1. hexagonal TiN(11-20) surface (space group P-6m2, no. 187), 8.6 Å thick film: PBEsol near-Fermi-level density of states (DOS, window half-width ≈ 0.2 eV) 0.644 states/eV per atom, spin polarization near the Fermi level 2.33 %
2. orthorhombic Ca2PtZn(010) surface (space group Amm2, no. 38), 6.3 Å thick film: BLYP near-Fermi-level density of states (DOS, window half-width ≈ 0.2 eV) 0.438 states/eV per atom
3. ζ-Fe2N-type W2C(001) surface, 10.4 Å thick film: PBE near-Fermi-level density of states (DOS, window half-width ≈ 0.2 eV) 0.620 states/eV per atom
4. hexagonal Ta2NbP3(10-10) surface (space group P-62m, no. 189), 4.9 Å thick film: r2SCAN near-Fermi-level density of states (DOS, window half-width ≈ 0.2 eV) 0.759 states/eV per atom